When a single sulfur atom on the (211) face of tungsten is calculated with DFT-PBEsol, the d_min(adatom–W) at the saddle point of the lowest-energy hopping path is 2.45 Å, the vertical distance above the clean surface's outermost atom at the saddle of the minimum-barrier hop is 1.11 Å, the net Bader charge at the saddle point of the lowest-energy hopping path is -0.86 e and the abs(μ_spin) on the adatom (Hirshfeld, easiest-hop saddle) is 0.00 μ_B.